We ran DFT (PBE) on SnPb3Te4 (Pm-3m, No. 221) and found that its elastic Debye temperature θD is 183.5 K.
When a free-standing 2D crystal of CdI2-type HfS2 (2 layers) is calculated with DFT-LDA, the ionization energy is 6.25 eV.
When the (100) surface of GaAl2SbAs2 (I-4m2) (8.4 Å film) is calculated with RPBE (remark: doubtful: it includes the strain energy of another functional's geometry), the surface energy σ is 0.51 J m-2.
We ran r2SCAN meta-GGA on P replacing As (P(As)) (site 4 of 4) in ordered In0.75Ga0.25As (R3m, No. 160) (1 in 16) and found that its substitutional energy is -0.02 eV.